Simulation summary

* a free-standing (0001) film of 6 cation layers cut from hexagonal (P-3m1) La2O3, indexed on a 3.9 × 3.9 × 6.1 Å cell, 2×2 cell, bare: r²SCAN+rVV10 (remark: not checked against measurements) cation layer 1 effective coordination number (layers numbered from the surface, mean of top and bottom) 4.9, cation layer 2 effective coordination number (layers numbered from the surface, mean of top and bottom) 6.0, cation layer 3 effective coordination number (layers numbered from the surface, mean of top and bottom) 6.0
* ordered Hf0.5Zr0.5O2 (Pc), (Sc_Hf + Vac_O) complex, polar orthorhombic phase, Hf and Zr in alternate (001) planes, charge +2, spin 1/2, on the O site with 2 Hf and 1 Zr at a mean 2.11 Å, about C1 symmetry, nucleus: Sc with 6 O at 2.05 to 2.24 Å, part of the defect, 2.24 Å from the atom with the most spin: HSE06 Voronoi spin population of the atom -0.008 electrons, atomic s spin population ρs (PAW sphere) -0.001 electrons, atomic p spin population ρp (PAW sphere) -0.001 electrons, d contribution to the site's PAW-sphere spin magnetisation -0.008 electrons
* reaction Ir(MeCp)(cod)* → Ir(MeCp)* + cod* on Ir(211) precovered with 7.7 O per nm², 1.82 nm² cell, cod: 1,5-cyclooctadiene: harmonic transition-state theory on r²SCAN+rVV10//rev-vdW-DF2 (remark: the same calculation in rev-vdW-DF2 missed its lab check on clean surfaces' barriers; DFT didn't follow the whole path; may be too fast, as any rise to the separated fragments isn't counted) log10 of the reactive sticking coefficient at 300 °C, neglecting site blocking by the layer 0.0
* aminated monoclinic HfO2(001), with 3.8 bridging NH2 and 3.8 bridging OH per nm², O atom (bonded to O, and to N of the surface) of intact adsorbed O3, coverage 0.95 per nm²: PBEsol ΔSCF on r²SCAN+rVV10 geometries (remark: its lab check passed, but had no case like this; the surface is metastable, as it has a lower form; at best metastable, as a reacted form is lower; a bond of the surface opens; less sure, as electrons probably drifted into a level that the hole pulls down) O 1s binding energy (referenced to the vacuum level of the adsorbate-free surface, calibrated to one measured line) 538.51 eV, binding energy offset of the oxygen 1s photoemission peak from the substrate's own peak 3.70 eV